{"compound": "YPd14Bi", "space_group": "P4/mmm", "method": "r2SCAN", "calculated band gap [eV]": 0.0}
{"compound": "Ca2CuHfSe5", "space_group": "Cmc2_1", "method": "HSE06", "calculated band gap [eV]": 0.0}
{"compound": "KNaRuF6", "space_group": "P-31c", "method": "HSE06", "calculated band gap [eV]": 2.5}
{"compound": "Zr2N2Te", "space_group": "Immm", "method": "HSE06", "calculated band gap [eV]": 1.1}
{"compound": "Sn6As2TeS3", "space_group": "C2/m", "method": "HSE06", "calculated band gap [eV]": 0.0}
{"compound": "Mn2Pd3O8", "space_group": "C2/m", "method": "HSE06", "calculated band gap [eV]": 2.0}
{"compound": "La3RuSn", "space_group": "P-1", "method": "r2SCAN", "calculated band gap [eV]": 0.0}
{"compound": "ordered MgIn0.75Al0.25", "space_group": "P4/mmm", "method": "r2SCAN", "calculated band gap [eV]": 0.0}
{"compound": "KTl(HF2)2", "space_group": "I422", "method": "HSE06", "calculated band gap [eV]": 5.8}
{"compound": "YFeIrGe2", "space_group": "I-4m2", "method": "HSE06", "calculated band gap [eV]": 0.0}
{"compound": "As6O13", "space_group": "P2_1/m", "method": "HSE06", "calculated band gap [eV]": 2.9}
{"compound": "Li14MgSi4", "space_group": "I-42d", "method": "HSE06", "calculated band gap [eV]": 0.4}
{"compound": "Cu4AuSb", "space_group": "F-43m", "method": "HSE06", "calculated band gap [eV]": 0.0}
{"compound": "C9H12N2O7S", "space_group": "P-1", "method": "HSE06", "calculated band gap [eV]": 4.0}
{"compound": "ScCoPdSn", "space_group": "F-43m", "method": "HSE06", "calculated band gap [eV]": 0.0}
{"compound": "K2Sc2TiS6", "space_group": "C2/m", "method": "HSE06", "calculated band gap [eV]": 2.0}